DFT results

[r2SCAN meta-GGA] Al2PtYZn (100) surface (I4mm), 8.2 Å film: D(E) averaged from about 0.2 eV below to about 0.2 eV above EF = 0.554 states/eV per atom
[r2SCAN+rVV10] CuMg2Ni (Fm-3m): D(E) averaged from about 0.2 eV below to about 0.2 eV above EF = 0.411 states/eV per atom, average Fermi velocity = 8.064 10⁵ m/s